{"compound": "(0001) surface of β-Si3N4 covered with NH2 (6.0 nm⁻²) and NH (6.0 nm⁻²)", "system": "reaction N-H* + Si(OMe)4 → N-Si(OMe)3* + MeOH (first ligand exchange), 1.50 nm² surface cell", "method": "r2SCAN+rVV10", "post-reaction HOMO level of the slab relative to E_vac (any gaseous by-product removed) [eV]": -4.34, "E_LUMO − E_vac of the slab after reaction, with any gaseous byproduct removed [eV]": -0.57, "change in slab dipole per cell along the outward normal from before to after the step, once any volatile product has left [e Å]": -0.08}
{"compound": "GaN", "system": "complex of Cd incorporated on the Ga sublattice and F in an interstitial position, lowest-energy configuration for each charge state", "method": "DD-r2SCAN", "remark": "the spin is unsure; not checked against measurements", "Ω_rel at q = 0 [Å³]": 19.0, "strain derivative of the formation energy in charge state 0 under tensile biaxial strain in the (001) plane [meV/%]": -263, "strain sensitivity of the defect formation energy under [100] uniaxial tensile stress, signed minimum over orientations (q = 0) [meV/%]": -94, "dE_f/dε for uniaxial stress ∥ [100] (ε > 0 in tension, q = 0, max. over orientations) [meV/%]": -78}
{"compound": "ordered Mg0.125Zn0.875Se", "space_group": "#216", "system": "Sn incorporated on the Mg sublattice, chemically ordered alloy", "method": "r2SCAN with HSE06 band edges", "zero-phonon transition energy for hole capture by the q = +1 defect [eV]": 1.31, "lattice relaxation energy for hole capture by the +1 charge state [eV]": 0.44, "average phonon energy for hole capture in charge state +1 [meV]": 22, "lower limit on the Huang–Rhys factor for hole capture by a center of charge +1": 20.2, "classical hole capture barrier (q = +1) [eV]": 0.44, "emission linewidth at room temperature for hole capture by the +1 charge state [eV]": 0.36}
{"compound": "amorphous In-Ga-Zn oxide (In:Ga:Zn = 2:1:3)", "system": "In atom (bonded to 5 O and 1 H; to 6 O without the defect; 1.99 Å from the defect) at an O vacancy holding two H (charge +2; as one H on metal and a hydroxyl; the missing O was bonded to 2 In and 2 Zn; nearest metals In at 2.1 Å, In at 2.2 Å, Zn at 2.6 Å, Zn at 3.1 Å and Zn at 3.2 Å)", "method": "HSE06 on r2SCAN geometries", "remark": "such values missed their lab check, which had only other elements; a learned potential made the glass", "quadrupole coupling constant C_Q of ¹¹⁵In [MHz]": -174}
{"compound": "aqueous Si(OH)2F-OSiH3 + OH⁻ reaction (Si–O cleavage, SiO2 cluster model)", "system": "explicit solvation by 4 further H2O, 1 mol dm⁻³ etchant, by an associative mechanism", "method": "ωB97M-V/SMD//B3LYP-D4", "remark": "this method missed its lab check", "gas-phase electronic contribution to ΔG‡ at 25 °C [kJ/mol]": 71.7, "continuum solvation contribution to the Gibbs energy of activation at 25 °C [kJ/mol]": -17.3, "ΔZPE‡ at 25 °C [kJ/mol]": -1.8, "thermal enthalpy part of the Gibbs energy barrier at 25 °C [kJ/mol]": -6.3, "entropy correction (-TΔS) to the Gibbs activation energy at 25 °C [kJ/mol]": 14.0}
{"compound": "Pd", "space_group": "#225", "system": "Br bound to a monovacancy", "method": "PBEsol on rescaled r2SCAN geometries", "remark": "not checked against measurements; run without spin, though r2SCAN would give the crystal moments; the small cell strains the interstitial, raising its energy", "log10 of the vacancy concentration per host atom required to trap 50% of the Br at 100 °C": -63.8, "log10 of the vacancy concentration per host atom required to trap 50% of the Br at 400 °C": -36.2, "log10 of the vacancy concentration per host atom required to trap 50% of the Br at 800 °C": -23.4}
{"compound": "dissociation of adsorbed CH3OH into adsorbed CH3O and H on the Rh(211) surface precovered with 1.7 MeCp ligands per nm²", "system": "1.78 nm² surface supercell", "method": "harmonic transition-state theory on r2SCAN+rVV10//rev-vdW-DF2", "remark": "the same calculation in rev-vdW-DF2 missed its lab check on clean surfaces' barriers; the layer has a lower arrangement that the search missed; any barrier to entering the layer is left out; the slab's lower magnetic state isn't used", "log₁₀ of the reaction probability per gas-surface collision at 300 °C, without blocking by the layer": 0.0}
{"compound": "GaAs", "system": "complex of N incorporated on the As sublattice and S incorporated on the As sublattice, charge +1, Cs symmetry, local vibrational mode: the 2nd highest of 3", "method": "PBEsol at r2SCAN's lattice", "remark": "the cell may be too small", "vibrational wavenumber in the harmonic approximation using a cell with 64 sites and a single k point [cm^-1]": 443}
{"compound": "In-Ga-Zn oxide (amorphous, 2:1:1 metal atomic ratio)", "system": "O atom (bonded to 2 In, 1 Ga and 1 Zn; 3.83 Å from the defect) at an O vacancy (charge 0; the missing O was bonded to 3 In and 1 Zn; nearest metals In at 1.8 Å, Zn at 2.1 Å, In at 2.3 Å, In at 2.3 Å and Ga at 3.3 Å)", "method": "HSE06 on r2SCAN geometries", "remark": "such values missed their lab check; a learned potential made the glass", "¹⁷O quadrupole coupling constant (C_Q) [MHz]": -2.93}
{"compound": "rutile SnO2", "system": "Hg incorporated on the Sn sublattice, charge +1, spin 1/2, about C2h symmetry, nucleus: O with 2 Sn at 2.03 to 2.04 Å and 1 Hg at 2.21 Å, with the most spin, mean of 2 alike", "method": "r2SCAN on HSE06 geometries", "e²qQ/h for ¹⁷O [MHz]": 8.44, "net spin within the atom's Voronoi cell [electrons]": 0.284}
{"compound": "reaction Ru(Me-amd)2(CO)2* → Ru(CH3NC(CH3)NCH2)(Me-amd)(CO)2* + H* on Al-terminated RuAl(100) precovered with 14.9 Al per nm²", "system": "1.61 nm² cell, Me-amd: N,N'-dimethylacetamidinate", "method": "RPBE//rev-vdW-DF2", "remark": "the surface itself rearranges; the layer is metastable", "E_TS relative to the gas-phase reactant [eV]": 1.72}
{"compound": "polar orthorhombic (Pca21) Hf0.5Zr0.5O2 with Y on 6.25% of the cation sites and Cl on 3.12% of the anion sites", "system": "stress-free, one quasi-random Hf15Zr15Y2O62Cl2 cell, single domain, axis 1 the long one and 3 along the polarization as counted from fluorite", "method": "r2SCAN+rVV10", "remark": "not checked against measurements", "piezoelectric modulus e33 [C/m²]": -1.62, "piezoelectric modulus e31 [C/m²]": -1.60, "piezoelectric modulus e32 [C/m²]": -1.73, "piezoelectric modulus e15 [C/m²]": -0.23, "piezoelectric modulus e24 [C/m²]": 0.58}
{"compound": "adsorbate-free AlN(10-10)", "system": "etch step (*F)(*NH)AlF2 → the surface without it + AlF3(g) (AlF3 leaving; once the site has reacted with 3 HF), 0.93 nm² supercell", "method": "r2SCAN+rVV10", "remark": "the initial surface has a lower form", "zero point correction to the reaction energy (separated products) [eV]": -0.07}
{"compound": "gaseous SbCl3(PMe3)", "system": "name: trichloro(trimethylphosphine)antimony", "method": "ωB97X-D3(BJ)", "zero-point vibrational energy (ZPVE) [eV]": 3.247}
{"compound": "a shorted capacitor of polar (Pca21) Hf0.5Zr0.5O2 (001) between Ti-ended TiN(111) electrodes", "system": "8 cation planes thick, ordered alloy, at +2% biaxial strain, rock-salt TiN strained to fit the film, abrupt single-domain model, polarization counted from cubic fluorite", "method": "r2SCAN+rVV10", "remark": "this method missed its lab check; a band edge is near the Fermi level in r2SCAN+rVV10, so carriers may spill into the film; electrons in the film probably pin an interface's barrier; includes any change in the interface's bonding", "switching-induced shift of the electron injection barrier (P away from minus toward the electrode) [eV]": 0.47}
{"compound": "the reaction 4 [Al(N(CH3)2)3]2(g) + TaBr5(g) → Al3Ta(s) + 5 Al(N(CH3)2)2Br(g) + 7 HN(CH3)2(g) + 7 CH3NCH2(g)", "method": "RPBE//rev-vdW-DF2", "remark": "this method missed its lab check, putting depositions too far uphill", "ΔE_elec of reaction [eV]": 8.80, "ΔG_rxn (200 °C, each gas at 1 bar) [eV]": -4.01, "ΔG_rxn (300 °C, each gas at 1 bar) [eV]": -6.48, "ΔG_rxn (400 °C, each gas at 1 bar) [eV]": -8.93}
{"compound": "beta-Ga2O3", "space_group": "C2/m", "system": "Rh on Ga's site, charge +1, spin 1/2, on the Ga site with 6 O at a mean 2.00 Å, about Cs symmetry, nucleus: Rh with 6 O at 1.93 to 2.03 Å, part of the defect and with the most spin", "method": "PBEsol on HSE06 geometries", "remark": "transition-metal guests' couplings missed their lab check; the orbital term is left out, and may be large", "¹⁰³Rh isotropic hyperfine coupling constant A_iso [MHz]": 22.3, "anisotropic ¹⁰³Rh hyperfine constant b (A∥ = a + 2b) [MHz]": 19.4}
{"compound": "bare Ge(111), with adatoms and rest atoms (2×2)", "system": "etch step COF2(g) → COF (on 1 Ge) + F (on 1 Ge) (COF2 breaking its C-F bond), 1.66 nm² supercell", "method": "rev-vdW-DF2//r2SCAN+rVV10", "remark": "not checked against measurements", "adsorption energy of the pre-reaction complex (negative if exothermic) [eV]": -0.21, "product energy minus the sum of the isolated reactant energies [eV]": -1.33}
{"compound": "alpha-quartz SiO2", "system": "complex of Zr incorporated on the Si sublattice and Cu in an interstitial position, charge +1, atom: Zr with 4 O at 1.91 to 2.00 Å, part of the defect", "method": "r²SCAN", "ground-state Bader charge of Zr [e]": 2.61}
{"compound": "Ga-Zn-O in the amorphous phase (Ga:Zn at. ratio 5:1)", "system": "Ga atom (bonded to 5 O; 2.63 Å from the defect) at interstitial H (charge +1; as a hydroxyl; nearest metals Ga at 2.3 Å, Zn at 2.3 Å, Ga at 2.6 Å, Ga at 2.7 Å and Ga at 2.8 Å)", "method": "LAK on r2SCAN geometries", "remark": "such values missed their lab check; a learned potential made the glass; includes a lasting rearrangement of the glass", "⁷¹Ga C_Q [MHz]": -25.6}
{"compound": "(2×1)-reconstructed Si(100) surface with one Si–OH and one Si–H per dimer, all Si–OH on the same side of the row", "system": "F atom (bonded to Si of the surface; one of 2 alike) of reacted SF4 (split into F2S (with no bond to the surface) and 2 × F (on Si)), at a coverage of 0.85/nm²", "method": "HSE06 ΔSCF on r2SCAN+rVV10 geometries", "remark": "its lab check passed, but had no case like this; the surface is metastable, as it has a lower form; other products may be lower", "F 1s BE (vs. E_vac of the adsorbate-free surface, one-point calibration to experiment) [eV]": 690.26}
{"compound": "reactant complex (RC) of the protolysis WO(OH)F3(g) + H2O(g) → WO(OH)2F2(g) + HF(g)", "system": "S = 0", "method": "ωB97X-D3(BJ)", "S − S(separated reactants) at 298 K and 1 bar [J/(mol K)]": -156.1, "Hirshfeld fragment charge (first reactant) [e]": -0.20}
{"compound": "rhombohedral AlLaO3", "system": "Co incorporated on the Al sublattice, spin magnetic moments of 1 and 0 μB in charge states +1 and 0, respectively", "method": "HISS", "remark": "this method missed its lab check", "ε(+/0) − E_v [eV]": 1.12, "E_c − ε(+/0) [eV]": 5.04}
{"compound": "F⁻-mediated splitting of Si(OSiH3)F2-OSiH3 (SiO2 model cluster) at its Si–O bond under aqueous conditions", "system": "explicit solvation by 2 further H2O, 1 mol dm⁻³ etchant, by an associative mechanism", "method": "ωB97M-V/SMD//B3LYP-D4", "remark": "this method missed its lab check", "E_elec rel. to isolated reactants (TS4, Si-O breaking) [kJ/mol]": -60.1, "electronic energy ΔE of the product complex referenced to the free reactants [kJ/mol]": -89.2}
{"compound": "ordered Hf0.5Zr0.5O2", "space_group": "#7", "system": "Ti incorporated on the Hf sublattice, spin magnetic moments of 1 and 0 μB in charge states +1 and 0, respectively", "method": "HISS", "remark": "the same atoms are lower as another defect; the carrier changes its orbital on the way; the host also self-traps holes; such barriers missed their lab check, and real ones can be far lower", "Marcus hole-capture barrier, q = 0 [eV]": 0.03}
{"compound": "amorphous In-Ga oxide (In:Ga = 1:1)", "system": "O atom (of a hydroxyl; neighbours Ga at 1.94 Å (which has 6 O), In at 2.09 Å (4 O); H at 1.002 Å; 1.0 Å from the defect) at interstitial H (charge -1; as a hydroxyl; nearest metals Ga at 2.3 Å, In at 2.6 Å, In at 2.7 Å, Ga at 2.7 Å and Ga at 2.7 Å)", "method": "HSE06 ΔSCF on r2SCAN geometries", "remark": "a learned potential made the glass; metals trap two of the electrons, and in HSE06 such forms are almost never as stable as charge +1; includes a lasting rearrangement of the glass; without the cell's charged background, about 0.2 eV higher per unit of positive charge", "O 1s XPS binding energy shift vs. the mean over O atoms in the defect-free film [eV]": 0.32}
{"compound": "HF(ads) → F(ads) + H(ads) on Si-terminated ZrSi2(021) in the c < a < b axis setting", "method": "harmonic transition-state theory on rev-vdW-DF2", "remark": "this method missed its lab check on barriers", "log10(k_1/s⁻¹), forward step, T = 200 °C": 13.0, "log10(k_1/s⁻¹), forward step, T = 300 °C": 13.1, "log10(k_1/s⁻¹), forward step, T = 400 °C": 13.1, "log10 of the reverse rate coefficient in s⁻¹ per surface site at 300 °C, for unit coverages of the reacting species": -0.6, "log10 of the reaction probability per incident gas molecule at 300 °C": 0.0}
{"compound": "Ge dangling bond with two Ge and one O back bonds near the Ge(001)/HfO2 interface", "system": "0.4 Å into the Ge from interface 2, the lower (001) face of Ge against HfO2, total charge 0, reaction: among the atoms of Ge-H + HF, a step that breaks Ge-H, O-Hf, Hf-O, O-H and Hf-F and forms Ge-F, Hf-O and H-H", "method": "r2SCAN+rVV10", "remark": "one path at one site in one model; a more direct path may be much lower; an end point may not be fully relaxed; may include a change elsewhere in the stack; more than one step, with one saddle converged; the path dips below its start; not checked against measurements", "forward reaction barrier [eV]": 1.35}
{"compound": "dissociation of adsorbed SiHCl3 into adsorbed SiCl3 and H on the O-covered, Si-terminated Mo3Si(110) surface (16.3 O nm⁻²)", "system": "1.35 nm² surface supercell", "method": "RPBE//rev-vdW-DF2", "remark": "the surface itself rearranges; the layer rearranges into a lower form than its reference; counts from the reactant's rearranged layer; the top may be too high, as its layer is in a higher form than the reactant's; the search may have missed a lower arrangement of the layer; may include a further rebuilding of the surface; only an estimate, as no saddle converged; the reactant is unbound in this method, so this means little", "activation barrier relative to the adsorbed reactant [eV]": 1.48}
{"compound": "rutile (TiO2)", "system": "Co incorporated on the Ti sublattice, charge 0, spin 1/2, about C1 symmetry, nucleus: O with 3 Ti at 1.92 to 2.01 Å, 4.05 Å from the atom with the most spin", "method": "DD-PBE0 on HSE06 geometries", "remark": "a lower, rearranged state exists; the sign means little, as η is near 1", "e²qQ/h for ¹⁷O [MHz]": 1.44}
{"compound": "tetragonal GeO2", "system": "Ag in an interstitial position", "method": "r2SCAN with HSE06 band edges", "remark": "a lower state may be missing", "ZPL energy for electron capture by the +2 charge state [eV]": 2.04, "relaxation energy for electron capture in charge state +2 [eV]": 1.27, "average phonon energy ⟨ħω⟩ for electron trapping at a defect of charge +2 [meV]": 64, "configuration-coordinate crossing-point barrier for electron capture by the +2 charge state [eV]": 0.12, "free-to-bound emission linewidth at room temperature (electron capture in charge state +2) [eV]": 0.73}
{"compound": "interstitial H near the interface of nitrided SiO2 on Si(110)", "system": "0.5 Å into the amorphous SiO2 from interface 1, bonded to 1 N at charge +1, bonded to 1 Si at charge -1", "method": "TASK", "remark": "one site in one model; one charge is only metastable; the H stays a proton, with its electrons on the stack's own atoms; the same calculation in HSE06 missed its lab check", "(+1/0) charge transition level above the Si VBM [eV]": 1.33}